First-principles data

Si$_{4}$CGe$_{3}$ [C2], neutral Cu$_\text{i}$, 64-atom cell | DFT (r2SCAN) | maximum change in position of a host atom: 0.123 Å
cubic SnBaO$_{3}$, Rh$_\text{Sn}$, 1 in 8 | DFT (r2SCAN) | lattice parameter a: 4.118 Å | ⟨d⟩ from the doped site to its 6 NNs: 2.032 Å | relative change in mean atomic volume: -0.979 %
Zn$_{6}$AuIr$_{5}$ [Immm], neutral Au$_\text{Ir}$ (site 3 of 3), 24-atom cell, from the pure elements | r2SCAN+SOC (remark: doubtful: it includes the strain energy of another functional's geometry) | formation enthalpy: -0.23 eV
In$_{2}$Ni$_{9}$La [P4/mbm], (100) surface plane, 12.3 Å film | optPBE-vdW (remark: doubtful: it includes the strain energy of another functional's geometry) | surface energy per unit area: 1.68 J m-2